| compound | system | method | remark | result |
|---|---|---|---|---|
| loss of one I atom from adsorbed AlClI$_3$ to the surface, forming AlClI$_2$* and I*, on Al-terminated NiAl(100) | - | harmonic transition-state theory on optB88-vdW//rev-vdW-DF2 | the same calculation in rev-vdW-DF2 missed its lab check on barriers | log10 of the backward rate constant in s⁻¹ (300 °C, per site at unit coverages) 11.2 |
| HCOOH* → CHOH* + O* on Ru(10$\bar{1}$5) at a TMM precoverage of 2.2 nm⁻² | 1.35 nm² cell, tmm: trimethylenemethane | harmonic transition-state theory on optB88-vdW//rev-vdW-DF2 | the same calculation in rev-vdW-DF2 missed its lab check on clean surfaces' barriers; the layer rearranges into a lower form than its reference; the layer has a lower arrangement that the search missed; counts from the reactant's rearranged layer; the search may have missed a lower arrangement of the layer | log10 of the backward rate constant in s⁻¹ (300 °C, per site at unit coverages) -0.1 |
| reaction Mo(C6H6)(CO)3* + O* → Mo(cyclo[CCHCHCHCHCH])(CO)3* + OH* on Mo(110) | - | harmonic transition-state theory on optB88-vdW//rev-vdW-DF2 | the same calculation in rev-vdW-DF2 missed its lab check on barriers; an adsorbate's ring lies on the surface, and has nearly left its metal | log10 of the backward rate constant in s⁻¹ (300 °C, per site at unit coverages) 0.3 |
| surface reaction AlH(CH$_3$)$_2$Cl* → AlH(CH$_3$)$_2$* + Cl* over θ-CuAl$_2$(101) (Al/Cu termination) | - | harmonic transition-state theory on rev-vdW-DF2 | this method missed its lab check on barriers | log10 of the backward rate constant in s⁻¹ (300 °C, per site at unit coverages) 10.3 |
| *HCOOH → *CHOH + *O on CO*-precovered Ir(111), 7.8 CO* nm⁻² | slab area 1.03 × 10⁻¹⁴ cm² per cell | harmonic transition-state theory on rev-vdW-DF2 | this method missed its lab check on clean surfaces' barriers; the layer rearranges into a higher form than its reference, and a lower one may exist; the barrier may be too high, as the path starts above the reactants' lowest state | log10 of the backward rate constant in s⁻¹ (300 °C, per site at unit coverages) 5.6 |
| the reaction Mo((CH3)3CN)2(N(CH3)2)2* → Mo((CH3)3CN)2(N(CH3)2)* + N(CH3)2* on Mo/Si-terminated tetragonal MoSi2(110) | - | harmonic transition-state theory on RPBE//rev-vdW-DF2 | only an estimate, as no saddle converged | log10 of the backward rate constant in s⁻¹ (300 °C, per site at unit coverages) -4.0; log10 of the reaction probability per collision from the gas (300 °C) -18.3 |
| surface step Rh(hfac)* + H* → Rh* + Hhfac* on Rh(100) | Hhfac: hexafluoroacetylacetone (enol), hfac: hexafluoroacetylacetonate | harmonic transition-state theory on optB88-vdW//rev-vdW-DF2 | the same calculation in rev-vdW-DF2 missed its lab check on barriers | log10 of the backward rate constant in s⁻¹ (300 °C, per site at unit coverages) 4.4 |
| adsorbed SiH$_3$CH$_3$ → adsorbed SiH$_2$CH$_3$ + adsorbed H on Ni/Si-terminated NiSi(111) bearing 0.6 iPr-dad ligands per nm² | 1.54 nm² cell, iPr-dad: 1,4-diisopropyl-1,4-diazabutadiene | harmonic transition-state theory on rev-vdW-DF2 | this method missed its lab check on clean surfaces' barriers; the saddle is mainly another motion than the bond's breaking | log10 of the backward rate constant in s⁻¹ (300 °C, per site at unit coverages) 0.1; log10 of the reaction probability per collision from the gas (300 °C, if the layer doesn't block it) -2.1 |
| reaction PtO(Cp)* → PtO* + (Cp)* on Pt(111) | - | harmonic transition-state theory on rev-vdW-DF2 | this method missed its lab check on barriers | log10 of the backward rate constant in s⁻¹ (300 °C, per site at unit coverages) 4.3 |
| reaction SiCl* → Cl* + Si* on Si-terminated tetragonal WSi2(112) precovered with 12.1 O per nm² | slab area 1.24 × 10⁻¹⁴ cm² per cell | harmonic transition-state theory on optB88-vdW//rev-vdW-DF2 | the same calculation in rev-vdW-DF2 missed its lab check on clean surfaces' barriers; the surface itself rearranges; the layer rearranges into a higher form than its reference, and a lower one may exist; the barrier may be far too high, as the path may not begin at the reactant's lowest pose; the saddle has no imaginary mode on a rigid slab; may include a further rebuilding of the surface; the products may have a lower form, or attract | log10 of the backward rate constant in s⁻¹ (300 °C, per site at unit coverages) 6.0 |
| SiH$_3$N(CH$_3$)$_2$(ads) → N(CH$_3$)$_2$(ads) + SiH$_3$(ads) on NbSi$_2$(10$\bar{1}$2) (Si termination, Si precoverage 13.7 nm⁻²) | slab area 1.53 × 10⁻¹⁴ cm² per cell | harmonic transition-state theory on r2SCAN+rVV10//rev-vdW-DF2 | the same calculation in rev-vdW-DF2 missed its lab check on clean surfaces' barriers; the surface itself rearranges; the layer rearranges into a higher form than its reference, and a lower one may exist; the layer has a lower arrangement that the search missed | log10 of the backward rate constant in s⁻¹ (300 °C, per site at unit coverages) 0.6 |
| reaction SiH3CH3* → CH3* + SiH3* on Si-terminated Mo3Si(110) precovered with 7.4 CH3 per nm² | slab area 1.35 × 10⁻¹⁴ cm² per cell | harmonic transition-state theory on RPBE//rev-vdW-DF2 | the layer rearranges into a lower form than its reference; the layer has a lower arrangement that the search missed; the layer rearranges into a higher form than its reference, and a lower one may exist | log10 of the backward rate constant in s⁻¹ (300 °C, per site at unit coverages) 9.9 |
| reaction Al(CH3CH(CH2)CH3)2* → Al(CH3CH(CH2)CH3)* + CH3CH(CH2)CH3* on Al-terminated D023-ZrAl3(110) | - | harmonic transition-state theory on r2SCAN+rVV10//rev-vdW-DF2 | the same calculation in rev-vdW-DF2 missed its lab check on barriers; no saddle, as the path falls straight to the products | log10 of the backward rate constant in s⁻¹ (300 °C, per site at unit coverages) 12.1 |
| Ti(CH$_3$C(CH$_3$)O)* → Ti* + CH$_3$C(CH$_3$)O* over the Si/Ti-terminated Ti$_5$Si$_3$ (0001) surface | - | harmonic transition-state theory on optB88-vdW//rev-vdW-DF2 | the same calculation in rev-vdW-DF2 missed its lab check on barriers; the program warned about an electronic state | log10 of the backward rate constant in s⁻¹ (300 °C, per site at unit coverages) 7.3 |
| NiCl$_2$* dissociation to NiCl* + Cl* on the (100) face of Ni-terminated δ-Ni$_2$Si, axes chosen so that b < a < c, carrying 5.7 I per nm² | slab area 1.05 × 10⁻¹⁴ cm² per cell | harmonic transition-state theory on RPBE//rev-vdW-DF2 | the barrier may be too low, as DFT didn't follow the whole path | log10 of the backward rate constant in s⁻¹ (300 °C, per site at unit coverages) 4.6; log10 of the reaction probability per collision from the gas (300 °C, if the layer doesn't block it) 0.0 |
| reaction Al(CH3)3* → Al(CH3)2* + CH3* on Al-terminated RuAl(100) precovered with 3.1 (Cp) per nm² | slab area 1.61 × 10⁻¹⁴ cm² per cell | harmonic transition-state theory on rev-vdW-DF2 | this method missed its lab check on clean surfaces' barriers; an adsorbed state may be short-lived; the barrier may be far too high, as the path may not begin at the reactant's lowest pose | log10 of the backward rate constant in s⁻¹ (300 °C, per site at unit coverages) -1.3 |
| decomposition of surface-bound CH$_2$CCH$_2$O to surface-bound CH$_2$CCH$_2$ and oxygen adatom on Co(0001) | - | harmonic transition-state theory on rev-vdW-DF2 | this method missed its lab check on barriers; the program warned about an electronic state | log10 of the backward rate constant in s⁻¹ (300 °C, per site at unit coverages) 3.4 |
| the reaction SiCl3OCH3* → SiCl2OCH3* + Cl* on Si-terminated ZrSi2(021) (axes c < a < b) | - | harmonic transition-state theory on RPBE//rev-vdW-DF2 | the saddle is mainly another motion than the bond's breaking | log10 of the backward rate constant in s⁻¹ (300 °C, per site at unit coverages) -4.7; log10 of the reaction probability per collision from the gas (300 °C) -14.3 |